DFT results

Au1 Fe1 O6 Sr2 (R-3), La atom occupying a Sr lattice site (La_Sr), substituted fraction x = 1/6 by GGA-PBEsol (remark: not the ground state; doubtful: the cell isn't fully relaxed) -> substitution energy E_sub -2.67 eV
Ag8 Au1 In3 (P3m1), Cd atom occupying an Ag lattice site (Cd_Ag) (site 7 of 8), substituted fraction x = 1/32 by GGA-PBEsol (remark: doubtful) -> substitution energy E_sub -0.08 eV
CuIrGeS4 (Imma), Si substituting for Ge, 1 in 4 by optPBE-vdW -> substitution energy E_sub -0.71 eV
Ti3O4 (I4/mmm), N substituting for O (4-fold site), 1 in 20 by r2SCAN+D3(BJ)-ATM -> substitution energy E_sub 2.22 eV
Al6 Ga1 N1 P6 (Cm), Cd atom occupying an Al lattice site (Cd_Al) (site 2 of 6), substituted fraction x = 1/18 by r²SCAN (remark: doubtful) -> substitution energy E_sub 2.26 eV
Ag3 Cu1 Pd4 (C2/m), Au atom occupying an Ag lattice site (Au_Ag) (next to 4 Ag and 8 Pd), substituted fraction x = 1/12 by GGA-PBEsol -> substitution energy E_sub -0.16 eV
Au2 F8 Mg1 (P21/c), Cl atom occupying a F lattice site (Cl_F) (site 1 of 4), substituted fraction x = 1/32 by GGA-PBEsol -> substitution energy E_sub 1.51 eV
AgTl2I3 (R-3), Te substituting for I (1-fold site), 1 in 18 by mBEEF (remark: doubtful: it includes the strain energy of another functional's geometry) -> substitution energy E_sub 1.92 eV